Calculated properties

Crystal; Symmetry; System; Theory; Remark; r²SCAN barrier height ΔE‡ for dissociating adsorbed N2 [eV]; ΔE‡_diss from N2(g) (r²SCAN) [eV]; Energy of dissociatively adsorbed N2 with adjacent fragments, using the r²SCAN functional [eV]; Energy of the N2 dissociation transition state with the r2SCAN functional [eV]
BaIn2; Imma; (011) surface; r²SCAN; on (011), next to Ba and In; 3.08; 2.88; 1.87; 2.881
Pr2Ni2Sn (112) surface; Immm; -; r²SCAN; on (112), next to Ni and Pr; 0.95; 0.02; -1.96; -0.042
Mn3Al5 (114) surface; I4/mmm; -; r²SCAN; on (114), next to Al and Mn; 1.59; 1.25; -0.69; 1.246
Ba5In2O2 (010) surface; C2/m; -; r²SCAN; on (010), next to Ba and In; 1.77; 1.09; -0.14; 1.092
TiP2; Pnma; (210) surface; r²SCAN; on (210), nearest to P; 2.57; 1.95; 1.02; 1.954
MnIr7 (111) surface; Fm-3m; -; r²SCAN; on the MnIr3 side of (111), next to Ir and Mn; 2.45; 1.82; -0.52; 1.823
YRhCd2 (010) surface; Cmcm; -; r²SCAN; on (010), next to Cd, Rh and Y; 1.07; 0.66; -0.32; 0.663